Computed values

crystal; symmetry; case; theory; result
copper; Fm-3m; ordered alloy with Zn substituting for 1 of 16 Cu atoms, neutral Cu15Zn cell of space group Im-3m, uniaxial tension along [110], other stress components relaxed; r2SCAN; "d(Cu–Cu) (most elongated Cu–Cu bond, tensile strain ε = 8.1%) 2.741 Å; d(Cu–Cu) (most elongated Cu–Cu bond, tensile strain ε = 8.8%) 2.758 Å; d(Cu–Cu) (most elongated Cu–Cu bond, tensile strain ε = 10%) 2.793 Å"
ZnCu; Pm-3m; stretched along [100], otherwise unconstrained; r2SCAN; "d(Cu–Cu) (most elongated Cu–Cu bond, tensile strain ε = 5%) 3.065 Å; d(Cu–Cu) (most elongated Cu–Cu bond, tensile strain ε = 7.5%) 3.138 Å"